Simulation summary

An F atom (in F4Mo; bonded to Mo, and to W of the surface; one of 3 alike) of reacted MoF6 (split into F4Mo (on W) and 2 × F (on W)) on pristine tungsten (110) substrate (coverage 0.88 per nm²) was studied in r2SCAN on r2SCAN+rVV10 geometries (remark: other products may be lower), where its Bader charge of F (ground state) equals -0.69 e, its Bader charge of F (with the core hole, counting its charge) equals -0.04 e, its adsorbate's gain of Bader electrons with the core hole (which overstates the charge transfer) equals 0.64 and its range of the initial-state F 1s shifts over the like atoms (highest less lowest) equals 0.34 eV.
Within optB88-vdW//rev-vdW-DF2, the Mo(110) surface reaction step Zn(C$_2$H$_5$)$_2$(s) + MoO$_2$F$_2$(s) → Zn(C$_2$H$_5$)$_2$F(s) + MoO$_2$F(s), with (s) denoting an adsorbed surface species (remark: the same calculation in rev-vdW-DF2 missed its lab check; a lower path, on which other bonds change too, may exist; only an estimate, as no saddle converged) is found to have an activation barrier from the separately adsorbed reactants of 0.64 eV.